DFT results

With DFT-r2SCAN, we obtain for a (100)-oriented Al2Mo2Ti surface (space group P4/mbm, no. 127) (10.1 Å thin film) an electronic DOS in a window of about ±0.2 eV centered on the Fermi energy of 0.639 states/eV per atom.